DFT results

With HSE06 on r²SCAN geometries, we obtain for a Zn atom (neighbours O at 1.91, 1.97, 1.99 and 2.00 Å; nearest metal Ga at 2.97 Å; 3.87 Å from the defect) at an O vacancy holding one H (charge 0; as H on metal; the missing O was bonded to 1 In, 1 Ga and 1 Zn; nearest metals Ga at 2.1 Å, Zn at 2.2 Å, In at 2.5 Å, Zn at 3.0 Å and Zn at 3.5 Å) in amorphous mixed oxide of indium, gallium and zinc in the atomic proportions 4:2:3 (remark: not checked against measurements; a learned potential made the glass; it may ionize in a larger cell; the isotropic part lacks core polarization; this form is never the stable one in HSE06) an isotropic ⁶⁷Zn hyperfine coupling of 14.3 MHz, a principal ⁶⁷Zn hyperfine value (smallest in size) of 13.3 MHz, a principal ⁶⁷Zn hyperfine value (middle in size) of 13.6 MHz and a principal ⁶⁷Zn hyperfine value (largest in size) of 16.0 MHz.

Calculations on a Zn atom (neighbours O at 1.90 and 1.92 Å; H at 1.75 Å; nearest metal Zn at 2.69 Å; 1.54 Å from the defect) at an O vacancy holding one H (charge 0; as H on metal; the missing O was bonded to 1 Ga and 3 Zn; nearest metals Zn at 1.5 Å, Zn at 1.9 Å, Zn at 2.3 Å, Ga at 2.5 Å and In at 3.6 Å) in amorphous mixed oxide of indium, gallium and zinc in the atomic proportions 1:3:6 with LAK on r²SCAN geometries (remark: not checked against measurements; a learned potential made the glass; it may ionize in a larger cell; the isotropic part lacks core polarization; this form is never the stable one in HSE06) yield an isotropic ⁶⁷Zn hyperfine coupling of 246 MHz, a principal ⁶⁷Zn hyperfine value (smallest in size) of 232 MHz, a principal ⁶⁷Zn hyperfine value (middle in size) of 235 MHz and a principal ⁶⁷Zn hyperfine value (largest in size) of 270 MHz.

Calculations on a Zn atom (neighbours O at 1.94, 2.07 and 2.08 Å; nearest metal In at 2.82 Å; 1.66 Å from the defect) with the most spin in its sphere at an O vacancy with one H 3.0 Å away (charge 0; as H on metal; the missing O was bonded to 1 In, 1 Ga and 1 Zn; the metals nearest to the vacant site are Zn at 1.7 Å, In at 2.1 Å, Ga at 2.5 Å, Zn at 3.2 Å and Zn at 3.5 Å) in a-InGaZnO4 obtained at a quenching rate of 270 K ps⁻¹ with r²SCAN (remark: not checked against measurements; a learned potential made the glass; the isotropic part lacks core polarization; this form is never the stable one in HSE06) yield an isotropic ⁶⁷Zn hyperfine coupling of 401 MHz, a principal ⁶⁷Zn hyperfine value (smallest in size) of 390 MHz, a principal ⁶⁷Zn hyperfine value (middle in size) of 392 MHz and a principal ⁶⁷Zn hyperfine value (largest in size) of 421 MHz.